With r2SCAN, we obtain for monoclinic AlHf4Sc (C2/m) a mean net atomic charge of Sc from Bader analysis of 1.20 e, a mean net atomic charge of Hf from Bader analysis of -0.07 e and a mean net atomic charge of Al from Bader analysis of -0.93 e. Calculations on BiScSe (P4/nmm) with r²SCAN+rVV10 yield a mean net atomic charge of Bi from Bader analysis of -0.15 e, a mean net atomic charge of Sc from Bader analysis of 1.61 e and a mean net atomic charge of Se from Bader analysis of -1.46 e.